Relaxed structures from a DFT study of N on S's site at the perfect screw dislocation in ZnS (F-43m)

They can include metastable forms and reference structures, such as a clean host or a free molecule. Learned potentials proposed many of the starting structures, and made any amorphous part.

The defect in the dipole's cell (NS287Zn288, charge -1), relaxed in r2SCAN:
576
Lattice="20.1315 -18.6379 1.9058 19.5898 18.6379 -1.9058 0 0 15.2456" pbc="T T T"
Zn 13.963 9.649 -0.678
Zn 27.166 9.734 -0.746
S 16.24 5.789 -0.581
Zn 24.908 6.627 -0.632
S 24.967 8.963 -0.599
S 13.95 11.983 -0.635
S 22.718 5.862 -0.489
S 18.379 8.836 -0.512
Zn 20.544 9.678 -0.487
S 20.55 12.022 -0.393
Zn 16.147 12.754 -0.435
Zn 22.738 12.818 -0.428
Zn 18.551 6.444 -0.212
S 16.102 15.085 -0.188
S 22.698 15.154 -0.203
Zn 18.281 15.893 -0.132
S 1.881 -0.388 0.165
Zn 37.177 0.346 0.247
Zn 4.061 0.422 0.216
Zn 25.148 -2.656 0.271
S 34.991 -0.463 0.335
Zn 11.926 -2.738 0.398
S 8.474 -0.348 0.408
S 4.033 2.749 0.443
S 29.67 -3.431 0.546
Zn 32.721 3.444 0.636
Zn 6.225 3.538 0.617
Zn 30.492 0.354 0.749
S 6.229 5.867 0.665
Zn 29.66 -5.765 0.781
S 30.513 2.682 0.839
S 32.708 5.783 0.783
Zn 8.443 6.613 0.886
Zn 28.27 6.61 1.019
Zn 10.641 9.716 0.95
Zn 9.79 -5.765 1.127
S 10.662 2.685 1.065
S 12.865 5.787 1.121
S 28.284 8.947 1.129
Zn 10.644 0.358 1.158
S 26.068 5.866 1.238
S 15.066 8.88 1.234
S 7.589 -6.563 1.308
Zn 12.88 3.452 1.268
Zn 26.06 3.54 1.288
Zn 15.09 6.535 1.28
Zn 23.814 9.689 1.321
S 9.811 -3.432 1.361
S 17.339 2.735 1.44
N 19.469 5.814 1.392
Zn 21.301 6.479 1.381
S 21.639 8.872 1.389
Zn 17.284 9.647 1.365
Zn 31.784 -2.746 1.507
S 28.328 -0.348 1.496
S 23.879 2.758 1.461
Zn 19.474 3.867 1.46
S 17.25 11.989 1.466
S 23.851 12.042 1.452
Zn 19.438 12.786 1.524
Zn 5.291 -2.671 1.636
S 15.151 -0.436 1.569
S 21.734 -0.369 1.74
Zn 17.34 0.419 1.653
Zn 23.91 0.444 1.688
Zn 21.577 15.927 1.731
S 19.394 15.121 1.751
S 19.663 -3.503 2.058
Zn 15.266 -2.739 2.071
Zn 21.842 -2.681 2.079
S 5.171 -0.361 2.104
S 38.303 -0.422 2.122
Zn 0.766 0.385 2.093
S 26.281 -3.447 2.225
Zn 19.749 -15.159 2.319
S 17.518 -6.634 2.345
Zn 19.707 -5.827 2.286
S 13.093 -3.549 2.308
Zn 28.45 -2.618 2.294
Zn 33.844 0.306 2.29
Zn 7.343 0.449 2.317
S 17.556 -15.959 2.366
S 19.744 -12.826 2.426
Zn 21.94 -12.027 2.439
S 21.941 -9.694 2.423
Zn 17.522 -8.963 2.444
S 24.131 -6.566 2.359
Zn 15.321 -12.085 2.53
Zn 24.139 -8.898 2.491
Zn 26.334 -5.783 2.473
S 31.666 -0.521 2.5
S 33.829 2.65 2.509
S 7.339 2.768 2.534
S 15.326 -9.752 2.576
Zn 13.107 -5.865 2.55
S 28.564 -9.689 2.682
S 30.765 -6.584 2.733
Zn 31.596 6.58 2.716
Zn 29.389 3.483 2.79
S 9.55 5.819 2.821
Zn 10.895 -8.919 2.862
Zn 9.547 3.484 2.925
S 29.392 5.818 2.893
S 11.744 8.917 2.886
S 10.904 -6.583 2.985
Zn 18.541 6.457 2.98
Zn 11.766 6.579 2.999
Zn 24.905 6.626 3.139
Zn 13.963 9.65 3.12
Zn 27.165 9.733 3.06
Zn 32.974 -5.878 3.165
Zn 6.457 -5.803 3.245
S 11.813 -0.516 3.214
S 13.981 2.66 3.204
S 27.189 2.77 3.18
S 16.227 5.792 3.18
S 22.715 5.855 3.23
S 24.967 8.962 3.206
S 13.95 11.983 3.177
Zn 16.187 3.47 3.302
S 18.379 8.843 3.251
Zn 20.546 9.68 3.277
S 32.946 -3.559 3.407
Zn 8.589 -2.626 3.421
Zn 13.994 0.324 3.421
Zn 27.191 0.454 3.399
S 20.559 2.766 3.359
Zn 22.745 3.538 3.362
S 20.55 12.023 3.415
Zn 16.147 12.755 3.374
Zn 22.738 12.818 3.375
S 6.42 -3.458 3.492
Zn 35.121 -2.773 3.643
S 18.443 -0.403 3.589
S 25.024 -0.355 3.611
Zn 20.612 0.456 3.603
S 16.102 15.085 3.625
S 22.698 15.155 3.607
Zn 18.281 15.893 3.678
Zn 18.552 -2.714 3.939
S 16.374 -3.537 3.995
S 22.965 -3.469 4.014
S 1.882 -0.387 3.976
Zn 4.061 0.423 4.027
Zn 25.149 -2.657 4.081
S 34.991 -0.463 4.147
Zn 37.177 0.347 4.059
S 20.864 -15.923 4.212
S 20.82 -6.6 4.205
Zn 16.409 -5.858 4.246
Zn 23.012 -5.796 4.243
Zn 11.925 -2.738 4.207
S 8.473 -0.351 4.219
Zn 16.436 -15.194 4.293
Zn 23.054 -15.121 4.258
S 23.052 -12.789 4.348
Zn 18.63 -12.064 4.339
S 18.633 -9.731 4.348
Zn 20.828 -8.93 4.321
S 4.033 2.749 4.254
S 16.433 -12.859 4.419
S 25.252 -9.667 4.414
S 14.219 -6.649 4.444
S 27.453 -6.557 4.411
S 29.669 -3.431 4.358
Zn 32.721 3.444 4.447
Zn 6.226 3.538 4.428
Zn 25.251 -12 4.463
Zn 14.214 -8.977 4.495
S 6.23 5.868 4.477
Zn 27.46 -8.896 4.561
Zn 29.659 -5.764 4.593
Zn 30.492 0.355 4.56
S 30.512 2.682 4.65
S 32.707 5.783 4.594
S 12.007 -9.721 4.736
Zn 8.443 6.613 4.697
Zn 28.265 6.609 4.825
Zn 10.642 9.716 4.761
Zn 9.79 -5.765 4.936
S 10.664 2.685 4.875
S 12.879 5.789 4.927
S 28.283 8.947 4.938
Zn 10.643 0.358 4.967
S 26.057 5.87 5.033
S 15.066 8.882 5.041
S 7.589 -6.563 5.117
Zn 12.881 3.454 5.074
Zn 26.062 3.543 5.094
S 19.457 5.823 5.134
Zn 15.11 6.546 5.057
Zn 17.283 9.625 5.141
Zn 23.852 9.725 5.127
S 9.811 -3.432 5.171
S 17.289 2.691 5.248
Zn 21.648 6.59 5.162
S 21.665 8.937 5.193
Zn 31.783 -2.746 5.318
S 28.327 -0.348 5.308
S 23.879 2.755 5.266
Zn 19.491 3.506 5.274
S 17.254 11.974 5.27
S 23.861 12.065 5.262
Zn 19.437 12.785 5.33
Zn 5.291 -2.671 5.446
S 15.133 -0.454 5.379
S 21.727 -0.367 5.538
Zn 17.319 0.371 5.462
Zn 23.907 0.437 5.496
Zn 21.576 15.927 5.541
S 19.394 15.12 5.562
S 19.662 -3.505 5.868
Zn 15.26 -2.755 5.882
Zn 21.841 -2.681 5.885
S 5.17 -0.36 5.915
S 38.303 -0.422 5.934
Zn 0.766 0.386 5.904
S 26.28 -3.447 6.037
Zn 19.749 -15.159 6.13
Zn 19.707 -5.828 6.096
S 13.087 -3.556 6.119
Zn 28.45 -2.618 6.106
Zn 33.844 0.306 6.102
Zn 7.342 0.449 6.128
S 17.556 -15.958 6.177
S 19.744 -12.826 6.238
S 21.941 -9.694 6.235
S 17.517 -6.635 6.155
S 24.131 -6.566 6.171
Zn 15.32 -12.085 6.341
Zn 21.94 -12.027 6.251
Zn 17.522 -8.964 6.255
Zn 24.139 -8.899 6.303
Zn 26.334 -5.783 6.285
S 31.666 -0.521 6.312
S 33.828 2.65 6.32
S 7.34 2.769 6.345
S 15.325 -9.753 6.387
Zn 13.104 -5.871 6.361
S 28.564 -9.688 6.494
S 30.765 -6.584 6.545
Zn 31.594 6.579 6.526
Zn 29.388 3.483 6.601
S 9.555 5.819 6.631
Zn 10.894 -8.921 6.672
Zn 9.548 3.484 6.736
S 29.388 5.819 6.701
S 11.748 8.916 6.697
S 10.902 -6.585 6.795
Zn 11.771 6.578 6.805
Zn 13.964 9.649 6.933
Zn 27.176 9.739 6.873
Zn 32.973 -5.879 6.976
S 11.809 -0.518 7.026
S 13.974 2.655 7.017
S 27.186 2.772 6.989
S 16.172 5.781 7.011
Zn 24.959 6.634 6.965
S 24.976 8.969 7.018
S 13.952 11.981 6.987
Zn 6.469 -5.792 7.055
Zn 16.179 3.45 7.13
S 22.767 5.852 7.081
Zn 18.379 6.562 7.052
S 18.367 8.9 7.081
Zn 20.561 9.692 7.103
S 32.946 -3.56 7.219
Zn 8.592 -2.622 7.232
Zn 13.989 0.317 7.234
Zn 27.189 0.455 7.209
S 20.583 2.726 7.214
Zn 22.771 3.524 7.17
S 20.551 12.031 7.227
Zn 16.15 12.75 7.178
Zn 22.741 12.826 7.189
S 6.424 -3.451 7.303
S 18.439 -0.414 7.402
S 25.021 -0.354 7.422
Zn 20.623 0.405 7.429
S 16.104 15.082 7.434
S 22.699 15.16 7.418
Zn 35.121 -2.772 7.455
Zn 18.281 15.893 7.489
S 16.371 -3.542 7.808
S 22.962 -3.468 7.824
Zn 18.55 -2.726 7.752
S 1.881 -0.387 7.787
Zn 4.061 0.423 7.838
Zn 25.147 -2.657 7.892
Zn 37.177 0.347 7.87
S 20.864 -15.922 8.023
S 20.819 -6.6 8.016
Zn 11.924 -2.74 8.019
S 34.991 -0.463 7.958
S 8.472 -0.349 8.031
Zn 16.436 -15.195 8.105
Zn 23.055 -15.12 8.069
Zn 20.828 -8.931 8.133
Zn 16.407 -5.863 8.057
Zn 23.011 -5.795 8.053
S 4.034 2.75 8.065
S 16.432 -12.859 8.23
S 23.052 -12.789 8.159
Zn 18.629 -12.064 8.15
S 18.632 -9.731 8.159
S 25.252 -9.666 8.226
S 27.453 -6.557 8.224
S 29.669 -3.431 8.17
Zn 6.226 3.539 8.239
Zn 25.252 -11.999 8.275
Zn 14.213 -8.979 8.306
S 14.217 -6.652 8.256
Zn 32.72 3.444 8.259
S 6.233 5.868 8.288
Zn 27.461 -8.895 8.373
Zn 29.659 -5.765 8.405
Zn 30.491 0.355 8.372
S 32.704 5.782 8.405
S 12.006 -9.723 8.547
S 30.51 2.683 8.461
Zn 8.448 6.612 8.509
Zn 28.281 6.611 8.642
Zn 10.645 9.714 8.574
Zn 9.793 -5.764 8.748
S 10.661 2.683 8.688
S 12.863 5.784 8.746
Zn 10.641 0.356 8.781
S 28.287 8.949 8.752
S 7.592 -6.559 8.929
Zn 12.876 3.448 8.892
Zn 26.07 3.541 8.91
S 26.075 5.869 8.861
Zn 15.077 6.547 8.907
S 15.063 8.881 8.858
Zn 23.861 9.729 8.942
S 9.811 -3.43 8.983
S 19.461 5.821 9.01
Zn 21.657 6.606 8.994
S 21.668 8.942 9.01
Zn 17.267 9.653 8.99
Zn 31.783 -2.747 9.13
S 28.325 -0.346 9.119
S 17.285 2.685 9.066
S 23.883 2.755 9.084
Zn 19.478 3.493 9.111
S 17.251 11.991 9.088
S 23.862 12.067 9.074
Zn 19.44 12.79 9.146
S 15.131 -0.456 9.191
Zn 5.293 -2.668 9.257
Zn 17.319 0.36 9.278
Zn 23.912 0.434 9.312
S 21.733 -0.377 9.364
S 19.394 15.123 9.374
Zn 21.577 15.93 9.354
S 19.661 -3.508 9.681
Zn 15.259 -2.758 9.695
Zn 21.843 -2.691 9.702
S 5.17 -0.358 9.727
S 38.303 -0.422 9.745
Zn 0.766 0.386 9.715
S 26.278 -3.445 9.849
Zn 19.749 -15.158 9.941
Zn 19.706 -5.831 9.909
S 13.086 -3.557 9.931
Zn 28.448 -2.617 9.917
Zn 33.844 0.304 9.914
Zn 7.342 0.45 9.94
S 17.556 -15.958 9.988
S 19.743 -12.825 10.049
S 21.94 -9.693 10.046
S 17.517 -6.637 9.968
S 24.129 -6.562 9.983
Zn 21.939 -12.026 10.062
Zn 17.521 -8.966 10.067
Zn 24.138 -8.896 10.114
Zn 26.333 -5.782 10.096
S 31.666 -0.521 10.123
S 33.829 2.649 10.132
Zn 15.319 -12.086 10.153
S 15.324 -9.754 10.199
Zn 13.105 -5.871 10.174
S 7.34 2.77 10.157
S 28.567 -9.689 10.305
Zn 31.595 6.58 10.341
S 30.768 -6.586 10.356
Zn 29.389 3.484 10.414
S 9.555 5.819 10.447
Zn 10.898 -8.92 10.484
S 29.39 5.819 10.521
S 11.748 8.914 10.512
S 10.903 -6.584 10.608
Zn 9.548 3.484 10.55
Zn 11.771 6.577 10.633
Zn 27.177 9.739 10.686
Zn 32.976 -5.881 10.789
S 11.809 -0.519 10.838
S 13.974 2.654 10.83
S 27.188 2.773 10.806
S 16.173 5.779 10.834
Zn 24.961 6.634 10.787
S 24.976 8.969 10.832
Zn 13.965 9.646 10.759
S 13.953 11.979 10.802
Zn 6.471 -5.79 10.867
S 22.768 5.853 10.902
S 18.367 8.899 10.903
Zn 20.56 9.691 10.932
S 32.948 -3.562 11.03
Zn 8.593 -2.62 11.044
Zn 13.989 0.316 11.049
Zn 27.19 0.456 11.023
S 20.584 2.727 11.035
Zn 16.179 3.448 10.959
Zn 22.771 3.526 10.99
Zn 18.379 6.561 10.953
S 20.551 12.031 11.04
Zn 16.15 12.747 11.007
Zn 22.741 12.826 11.004
S 6.424 -3.449 11.115
S 18.44 -0.414 11.216
S 25.021 -0.352 11.239
S 16.104 15.079 11.249
S 22.699 15.16 11.23
Zn 35.124 -2.778 11.267
Zn 20.622 0.406 11.251
Zn 18.281 15.892 11.303
S 16.371 -3.542 11.62
S 22.961 -3.464 11.643
Zn 18.55 -2.726 11.566
S 1.881 -0.386 11.599
Zn 4.061 0.424 11.65
Zn 25.147 -2.656 11.706
Zn 37.177 0.345 11.681
S 20.864 -15.922 11.834
S 20.819 -6.599 11.829
Zn 11.924 -2.74 11.832
S 34.992 -0.467 11.769
S 8.474 -0.347 11.843
Zn 16.436 -15.195 11.916
Zn 23.054 -15.12 11.88
Zn 20.828 -8.93 11.945
Zn 16.407 -5.863 11.87
Zn 23.011 -5.792 11.867
S 4.033 2.75 11.877
S 16.432 -12.859 12.041
S 23.052 -12.788 11.97
Zn 18.629 -12.064 11.962
S 18.632 -9.731 11.971
S 25.252 -9.666 12.036
S 27.453 -6.557 12.033
S 29.669 -3.431 11.98
Zn 25.252 -11.999 12.084
Zn 14.214 -8.979 12.119
S 14.217 -6.652 12.068
Zn 32.721 3.444 12.07
Zn 6.225 3.539 12.051
S 6.229 5.868 12.099
Zn 27.461 -8.895 12.183
Zn 29.66 -5.765 12.215
Zn 30.492 0.354 12.183
S 32.708 5.783 12.217
S 30.512 2.682 12.273
Zn 8.443 6.613 12.32
S 12.007 -9.722 12.36
Zn 10.642 9.716 12.386
S 10.664 2.685 12.5
Zn 28.269 6.611 12.46
Zn 9.793 -5.764 12.56
Zn 10.645 0.358 12.594
S 12.881 5.787 12.565
S 28.283 8.948 12.566
S 7.592 -6.559 12.741
Zn 12.88 3.452 12.708
Zn 26.066 3.545 12.725
S 26.062 5.872 12.688
S 15.068 8.876 12.676
S 9.81 -3.43 12.795
Zn 15.113 6.54 12.759
Zn 21.65 6.59 12.829
S 21.665 8.937 12.828
Zn 17.283 9.62 12.841
Zn 23.852 9.725 12.758
Zn 31.784 -2.747 12.941
S 28.327 -0.348 12.929
S 17.288 2.688 12.883
S 23.882 2.759 12.901
Zn 19.488 3.506 12.942
S 19.457 5.826 12.887
S 17.254 11.971 12.908
S 23.861 12.065 12.887
S 15.132 -0.455 13.003
Zn 19.437 12.783 12.963
Zn 5.293 -2.668 13.07
Zn 17.319 0.369 13.093
Zn 23.908 0.441 13.127
S 21.726 -0.358 13.192
S 19.394 15.118 13.186
Zn 21.576 15.926 13.167
S 19.662 -3.502 13.495
Zn 15.259 -2.755 13.507
Zn 21.84 -2.674 13.519
S 5.171 -0.359 13.538
Zn 0.766 0.385 13.528
S 38.303 -0.423 13.557
Zn 19.706 -5.826 13.722
S 13.087 -3.557 13.743
S 26.28 -3.446 13.66
Zn 28.45 -2.618 13.728
Zn 33.844 0.305 13.724
S 17.556 -15.96 13.8
Zn 19.749 -15.159 13.753
S 17.517 -6.634 13.78
S 24.131 -6.565 13.794
Zn 7.343 0.45 13.751
S 19.743 -12.826 13.86
Zn 21.94 -12.027 13.873
S 21.941 -9.694 13.857
Zn 17.522 -8.963 13.879
Zn 24.139 -8.898 13.925
Zn 26.334 -5.783 13.907
S 31.666 -0.521 13.934
S 33.829 2.649 13.943
Zn 15.321 -12.085 13.964
S 15.325 -9.753 14.011
Zn 13.105 -5.871 13.985
S 7.339 2.769 13.968
S 28.564 -9.688 14.116
S 30.766 -6.585 14.166
Zn 29.39 3.482 14.225
Zn 31.597 6.58 14.151
Zn 10.895 -8.921 14.297
S 9.55 5.819 14.255
S 29.393 5.818 14.33
S 11.745 8.917 14.32
S 10.902 -6.585 14.42
Zn 9.547 3.484 14.361
Zn 11.764 6.579 14.435
Zn 32.974 -5.879 14.6
S 13.981 2.658 14.641
S 27.19 2.77 14.616
Zn 6.469 -5.792 14.68
S 11.815 -0.517 14.651
S 32.947 -3.56 14.84
Zn 27.191 0.454 14.833
Zn 16.186 3.469 14.783
Zn 22.752 3.545 14.798
S 6.424 -3.451 14.927
Zn 8.593 -2.621 14.857
Zn 13.996 0.322 14.863
S 20.564 2.773 14.882
S 18.442 -0.403 15.029
S 25.024 -0.354 15.047
Zn 35.121 -2.773 15.077
Zn 20.61 0.459 15.077
S 16.373 -3.537 15.431
Zn 18.55 -2.713 15.378
S 22.963 -3.467 15.451
S 20.863 -15.923 15.646
S 20.82 -6.599 15.64
Zn 16.436 -15.195 15.727
Zn 23.054 -15.121 15.692
Zn 16.408 -5.858 15.681
Zn 23.012 -5.794 15.677
S 23.052 -12.789 15.782
Zn 18.63 -12.064 15.773
S 18.633 -9.731 15.782
S 25.252 -9.667 15.848
Zn 20.828 -8.93 15.756
S 27.453 -6.557 15.845
S 16.433 -12.859 15.853
Zn 25.251 -12 15.897
Zn 14.214 -8.977 15.93
S 14.219 -6.649 15.879
Zn 27.46 -8.895 15.994
S 12.008 -9.722 16.171
